Simulation summary

Q: What does DFT-r2SCAN give for Pd substituting for Nb in Sr2AlNbO6 [Fm-3m] (1 in 4)?
A: The largest spin moment on one atom is 0.122 μB.

Task: estimate the DFT-HSE06 result for I_S (site 2 of 3) in K₃HWOS₄ [Pmn2₁, orthorhombic] (site fraction 1/16) (remark: doubtful: two programs disagree under PBEsol).
Answer: largest spin moment on one atom 0.305 μB

Q: What does DFT-r2SCAN give for the Mn₂Ta₂O₇ (110) surface [C2/m, monoclinic] (10.5 Å thick film) (remark: not the ground state)?
A: The largest spin moment on one atom is 4.272 μB.

Task: estimate the SOGGA result for Li2CoGeS4 [Pc].
Answer: largest spin moment on one atom 2.221 μB

Task: estimate the v2-sregTM result for antifluorite Li₆CoO₄.
Answer: largest spin moment on one atom 2.519 μB

Task: estimate the AM05 result for KAgReCl6 [P312].
Answer: largest spin moment on one atom 2.271 μB

Task: estimate the DFT-r2SCAN result for a thin film exposing the (110) face of Cs₂TlMnCl₆ (ca. 8 Å thick, in the ordered crystal's own setting, outermost Cl sites occupied by F).
Answer: largest spin moment on one atom 3.349 μB

Q: What does TASK give for Ca₂MnO₄ [Pbam, orthorhombic]?
A: The largest spin moment on one atom is 3.207 μB.
Experiment gives Ca2MnO4 (K2NiF4 type) an ordered moment of 2 μB (for Mn, neutron diffraction).

Q: What does HSEsol give for the Cs₂MoOF₅ (100) surface [I4mm, tetragonal] (12.9 Å thick film)?
A: The largest spin moment on one atom is 0.528 μB.

Q: What does DFT-r2SCAN give for the (110) surface of Cs2LiFeCl6 [Fm-3m] (7.1 Å film) (remark: not the ground state)?
A: The largest spin moment on one atom is 4.005 μB.

Task: estimate the DFT-r2SCAN result for Ru_Si in Mg₂SiO₄ [Cmc2₁, orthorhombic] (site fraction 1/6) (remark: doubtful: two programs disagree under PBEsol).
Answer: largest spin moment on one atom 1.212 μB

Q: What does DFT-r2SCAN give for V_Fe⁰ in Sr₃FeN₃ [P6₃/m, hexagonal] (cell size N_atoms = 28)?
A: The largest spin moment on one atom is 1.635 μB.

Q: What does HISS give for a thin film exposing the (001) face of CaIrO₃ (thickness ~10 Å, Se replacing the outermost O atoms)?
A: The largest spin moment on one atom is 0.586 μB.

Task: estimate the HSE06+D3 result for a sheet of V2CdBr6 [C2/m] (2 layers) (remark: not the ground state).
Answer: largest spin moment on one atom 2.689 μB

Q: What does HLE16 give for Na₃CoO₂ [P4₂/mnm, tetragonal]?
A: The largest spin moment on one atom is 1.960 μB.

Task: estimate the DFT-r2SCAN result for V_N⁰ (site 2 of 3) in Mg₃MoN₄ [C2/m, monoclinic] (cell size N_atoms = 48) (remark: doubtful: differences from other cells or methods may come from unequal k-meshes, smearings or other settings).
Answer: largest spin moment on one atom 0.491 μB

Task: estimate the rVV10 result for a freestanding sheet of MnS₂O₆F₂ [P-3, trigonal] (2 ML).
Answer: largest spin moment on one atom 4.364 μB

Task: estimate the HISS result for LiHoSe₂ [R-3m, rhombohedral].
Answer: largest spin moment on one atom 4.005 μB

Q: What does vdW-DF2 give for Cs2Mn3Se4 [Ibam] (remark: not the ground state)?
A: The largest spin moment on one atom is 4.274 μB.

Q: What does optPBE-vdW give for the RuTlF₆ (11-20) surface [R-3m, rhombohedral] (3.8 Å thick film)?
A: The largest spin moment on one atom is 2.070 μB.

Q: What does DFT-PBEsol give for Sc₂CoGa [Fm-3m, cubic] (remark: not the ground state; doubtful)?
A: The largest spin moment on one atom is 0.300 μB.

Task: estimate the DFT-HSE06 result for a (001) film of Ba2CuP2O8 (about 13 Å thick) (remark: not the ground state).
Answer: largest spin moment on one atom 0.765 μB

Q: What does PBEsol+SOC give for MgV₂P₂O₁₀ [C2/m, monoclinic]?
A: The largest spin moment on one atom is 0.981 μB and the largest orbital moment on one atom, in size is 0.019 μB.

Task: estimate the DFT-r2SCAN result for CaRhF₆ [R-3, rhombohedral].
Answer: largest spin moment on one atom 0.646 μB

Q: What does DFT-HSE06 give for a neutral H interstitial in GeCr2VSe6 [R3] (40-atom cell) (remark: doubtful: the result may have an error that comes from the set-up or the analysis)?
A: The largest spin moment on one atom is 3.136 μB.

Task: estimate the DFT-HSE06 result for Tl₂RuCl₂Br₄ [C2/m, monoclinic].
Answer: largest spin moment on one atom 1.625 μB

Task: estimate the DFT-HSE06 result for the Cd₄FeOSe₄ (100) surface [I-4, tetragonal] (4.5 Å thick film).
Answer: largest spin moment on one atom 3.863 μB

Task: estimate the DFT-PBEsol result for MnSnF6 [P-1].
Answer: largest spin moment on one atom 4.287 μB

Q: What does DFT-PBEsol give for RbMnCl₃ [P4/mbm, tetragonal] (remark: not the ground state)?
A: The largest spin moment on one atom is 4.442 μB.
In experiments on RbMnCl3 (phase not stated), the ordered moment is 3.9 μB (for Mn, 4.2 K, from (100)+(003)+(101) magnetic lines, neutron diffraction).

Task: estimate the DFT-PBEsol result for the (11-20) surface of MgSnCoF6 [P312] (5.3 Å film).
Answer: largest spin moment on one atom 2.509 μB

Q: What does DFT-HSE06 give for Ti3VO8 [C222]?
A: The largest spin moment on one atom is 0.949 μB.

Q: What does DFT-r2SCAN give for a neutral F interstitial in BaSrFeO4 [Cmcm] (28-atom cell)?
A: The largest spin moment on one atom is 3.683 μB.